Computed values

Within LDA, monoclinic CaMgTe4 (space group P2_1/c, No. 14) (remark: doubtful) is found to have an electron effective mass of 1.07 electron masses. Within r2SCAN, orthorhombic TiWGe2Si2 (space group Amm2, No. 38) is found to have a density of states within about 0.2 eV of the Fermi level of 0.356 states/eV per atom. rhombohedral ordered In0.2Ga0.8As (space group R3m, No. 160) was studied in PET-OMat-S (machine-learned potential), where its elastic constant C44 equals 29.63 GPa, its Poisson's ratio (Hill average) equals 0.251, its Vickers hardness (empirical estimate) equals 5.027 GPa, its longitudinal speed of sound in a polycrystal equals 4.431 km/s, its transverse speed of sound in a polycrystal equals 2.554 km/s and its elastic Debye temperature equals 288.8 K. Within PBE+D3(BJ), monoclinic MgSn3Zn2O6 (space group Pm, No. 6) is found to have a lattice constant a of 4.973 Å, a lattice constant b of 3.334 Å, a lattice constant c of 11.34 Å, a density of 5.367 g/cm³, a mean distance to the nearest neighbour of 2.033 Å and a β of the conventional cell of 92.64 °.